First-principles data

Eu2ON (space group P4/mmm) by r²SCAN -> largest atomic magnetic moment 6.47 μ_B, saturation magnetic polarisation J_s 2.36 T, Fermi-level spin polarization magnitude 100 %, energy gain of the FM state over the most stable alternative spin configuration 39 meV per magnetic atom
cubic V₄Os₃Si (space group Im3̄m, cubic) by r²SCAN -> largest atomic magnetic moment 1.14 μ_B, saturation magnetic polarisation J_s 0.53 T, Fermi-level spin polarization magnitude 35 %, energy gain of the FM state over the most stable alternative spin configuration 51 meV per magnetic atom
hexagonal LiLaAs (space group P6₃/mmc, hexagonal) by r²SCAN -> net magnetic moment μ 0.23 μB/atom
cubic FePd₆Al (space group Fm3̄m, cubic) by r²SCAN -> ρ 10.37 g/cm^3, cohesive energy 4.48 eV atom⁻¹, electronic density of states at the Fermi level N(E_F) 0.749 per eV per atom